Q: What does r²SCAN on r²SCAN+rVV10 geometries give for a surface O atom (bonded to H and Si, and to Fe of the adsorbate; level with the adsorbate-free surface's top heavy atom) beside the adsorbed product of the step O-Fe(C5H5)* + H2O → O-Fe(OH)* + CpH (earlier: FeCp2 binds at O-H and loses Cp as CpH) on hydroxylated α-cristobalite SiO₂(101) (single silanols, 4.9 OH/nm²) (adsorbed at an areal density of 0.61/nm²) (remark: the product may have lower forms)?
A: The ground-state partial charge on O from Bader analysis is -1.48 e.

Q: What does r²SCAN on r²SCAN+rVV10 geometries give for an O atom (bonded to Mo) of intact adsorbed MoOCl4 on pristine monoclinic HfO₂(1̄11) (adsorbed at an areal density of 0.76/nm²) (remark: less sure, as electrons probably drifted into a level that the hole pulls down)?
A: The final-state partial charge on O from Bader analysis, including the charge of the core hole is -0.50 e and the Bader electrons gained by the adsorbate upon core-hole creation (overestimates the charge transfer) is 0.31.

Q: What does r²SCAN give for a substitutional F impurity at the O site next to a substitutional Y impurity at the Zr site in HZO (Pc) (polar orthorhombic phase, alternating Hf/Zr (001) layers, charge state -2, O site coordinated by 2 Zr (2.04–2.16 Å) and 1 Hf (2.13 Å))?
A: The average partial charge from Bader analysis of 2 oxygen atoms 2.3 Å away from the defect center is -1.34 e, the average partial charge from Bader analysis of 3 oxygen atoms 2.8 Å away from the defect center is -1.36 e, the Bader effective charge of an individual Zr atom at a distance of 2.9 Å from the defect center is 2.23 e, the average partial charge from Bader analysis of 2 oxygen atoms 3.0 Å away from the defect center is -1.33 e, the Bader effective charge of an individual Hf atom at a distance of 3.0 Å from the defect center is 2.65 e and the Bader effective charge of an individual Hf atom at a distance of 3.2 Å from the defect center is 2.65 e.

Q: What does r²SCAN give for a substitutional Ca impurity at the Zr site next to a substitutional Cl impurity at the O site in monoclinic zirconia (P2₁/c) (O site (3 × Zr, 2.05–2.16 Å), q = -1)?
A: The q_Bader(O) for one atom 2.2 Å from the defect center (lower of 2 distinct values at this distance) is -1.35 e, the net Bader charge of one oxygen atom located 2.2 Å from the center of the defect, for the higher-valued of 2 kinds of site there is -1.29 e, the Bader effective charge of an individual O atom at a distance of 2.3 Å from the defect center is -1.34 e, the Bader effective charge of an individual O atom at a distance of 2.6 Å from the defect center is -1.29 e, the Bader effective charge of an individual Zr atom at a distance of 2.8 Å from the defect center is 2.58 e and the Bader effective charge of an individual Zr atom at a distance of 2.9 Å from the defect center is 2.59 e.